Calculations on the recoil ejection of CuF from the surface of surface obtained by adding 4.6 F atoms per nm² to bare Cu(111) (kick along the outward normal to the group CuF as a whole with ligands that it shared with its neighbours, which has 9 Cu-Cu and 2 F-Cu bonds to the surface and whose Cu lies 1.45 Å below the highest atom, 0.66 nm² cell at 0 K, one trajectory after a recoil of 5.387 eV) with r2SCAN molecular dynamics (remark: may be off, as the trajectory didn't conserve energy well) yield a kinetic energy of the CuF along the normal (at 155.03 fs) of 0.87 eV.